| formula | symmetry | system | method | remark | energy of substitution [eV] |
|---|---|---|---|---|---|
| Ti₂NbPd₈ | No. 2 | substitutional copper impurity at the palladium site (site 1 of 4), 1 out of 24 | PBEsol | - | 0.65 |
| MgHgSi2As4 | I-4 | Sn substituting for As, 1 in 20 | HSE06 | doubtful: it includes the strain energy of another functional's geometry | 1.87 |
| TiW | No. 146 | substitutional vanadium impurity at the titanium site (12-fold site), 1 out of 16 | HSE06 | - | 0.13 |
| Zr₂Cu₂Zn | No. 127 | substitutional indium impurity at the zinc site, 1 out of 6 | HSE06 | - | -0.76 |
| tetragonal strontium titanate | No. 140 | substitutional gadolinium impurity at the titanium site, 1 out of 8 | PBEsol | - | 3.33 |
| FeNiAu₂ | No. 99 | substitutional palladium impurity at the nickel site, 1 out of 8 | SevenNet-0 (machine-learned potential) | doubtful: it relaxed to a cell whose proportions differ from the given one's by over 8% | 0.12 |
| CsPbBr₃ (cesium lead bromide) | No. 63 | substitutional chlorine impurity at the bromine site (4-fold site), 1 out of 18 | r2SCAN | - | -0.27 |
| Sr₄Zn₂AlSi₅ | No. 187 | substitutional mercury impurity at the zinc site, 1 out of 6 | r2SCAN | doubtful: the cells may differ in a second way, such as a distortion that only some of them made, so their differences needn't come from the stated change | 0.16 |
| Sr₃Mg₂Cu₂As₄ | No. 164 | substitutional calcium impurity at the magnesium site, 1 out of 8 | PET-OMat-S (machine-learned potential) | - | -0.08 |
| Li2PbF6 | R3 | Mg substituting for Li (site 1 of 2), 1 in 8 | PBEsol | - | -2.00 |
| Rb4CdZnSn2 | C2/m | Ag substituting for Zn, 1 in 4 | r2SCAN | - | 0.46 |
| ScInTe₃ | No. 9 | substitutional arsenic impurity at the tellurium site (next to 1 In and 2 Sc), 1 out of 18 | r²SCAN+rVV10 | - | 1.44 |
| ordered Cd₀.₂₅Zn₀.₇₅S₀.₅Se₀.₅ | No. 8 | substitutional copper impurity at the cadmium site, 1 out of 4 | HSE06 | doubtful: a missing or small moment may come from starting with too little spin, or none | 1.95 |
| CaFePN | No. 129 | substitutional cadmium impurity at the calcium site, 1 out of 8 | PBEsol | - | 3.93 |
| cubic antiperovskite Ca₃GeO | - | substitutional hydrogen impurity at the oxygen site, 1 out of 7 | r2SCAN | - | 6.76 |
| MoAl₅ | No. 15 | substitutional tin impurity at the molybdenum site, 1 out of 6 | HSE06 | doubtful: it includes the strain energy of another functional's geometry | 4.52 |
| VAu₃ | No. 139 | substitutional silver impurity at the gold site (site 1 of 2), 1 out of 24 | PBEsol | - | 0.23 |
| Mg₁₄InBi | No. 187 | substitutional silver impurity at the magnesium site (next to 1 Bi, 1 In and 10 Mg), 1 out of 42 | optB88-vdW | doubtful: it includes the strain energy of another functional's geometry | -0.38 |
| H2P2ZrO6 | - | N substituting for O in a sheet, 1 in 18 | r2SCAN | - | 5.22 |
| B2 PdCu | Pm-3m | Cd substituting for Cu, 1 in 16 | PET-OMat-S (machine-learned potential) | - | -0.46 |
| PtS (platinum(II) sulfide) | No. 84 | substitutional carbon impurity at the sulfur site, 1 out of 16 | PBEsol | doubtful: this method may have relaxed the cell to another structure than the given one | 4.05 |
| Hf₂MoZn₂ | No. 65 | substitutional titanium impurity at the molybdenum site, 1 out of 7 | N12 | doubtful: it includes the strain energy of another functional's geometry | -0.01 |
| CaZnIn | No. 62 | substitutional gallium impurity at the indium site, 1 out of 8 | PBEsol | - | -0.05 |
| Hg₅ZnS₃Se₃ | No. 156 | substitutional antimony impurity at the sulfur site (site 3 of 3), 1 out of 9 | HSE06 | - | 2.02 |
| ordered Mg₀.₂₅Cd₀.₅Zn₀.₂₅O | No. 12 | substitutional copper impurity at the cadmium site, 1 out of 8 | HSE06 | - | 1.11 |
| Ga4AlAsSb4 | R3m | Pb substituting for Al, 1 in 4 | BEEF-vdW | doubtful: it includes the strain energy of another functional's geometry | 1.21 |
| gamma′-TaCo₃ | - | substitutional sodium impurity at the cobalt site, 1 out of 24 | MACE-MPA-0 (machine-learned potential) | - | 3.97 |
| cubic scandium fluoride | - | substitutional bromine impurity at the fluorine site, 1 out of 24 | PET-MAD-S 1.6 (machine-learned potential) | - | 3.61 |
| NbVO₅ | No. 62 | substitutional tantalum impurity at the niobium site, 1 out of 4 | PBEsol | - | -0.72 |
| Zr₂N₂Te | No. 194 | substitutional bismuth impurity at the tellurium site, 1 out of 6 | r²SCAN+rVV10 | - | 1.66 |
| HgZn3O4 | Pmn21 | F substituting for O (site 2 of 3), 1 in 16 | PBEsol | doubtful | -0.97 |
| Nb2AsP | P1 | Mo substituting for Nb (site 1 of 4), 1 in 12 | SevenNet-l3i5 (machine-learned potential) | - | 0.60 |